| compound | system | functional | remark | interatomic Cl-Ga distance in the activated complex (bond made by the reaction) [Å] | interatomic Nb-O distance in the activated complex (bond made by the reaction) [Å] | interatomic Nb-Cl distance in the activated complex (bond cleaved by the reaction) [Å] | lower bound on the imaginary frequency of the transition state [cm-1] |
|---|---|---|---|---|---|---|---|
| clean β-Ga2O3(010) | ligand transfer O* + NbCl5 → O-NbCl4* + Cl*, which hands Cl to a top Ga atom (originally bonded to 3 O), cell area 1.37 nm² | r2SCAN+rVV10 | the surface is metastable, as it has a lower form | 2.20 | 1.88 | 2.75 | 27 |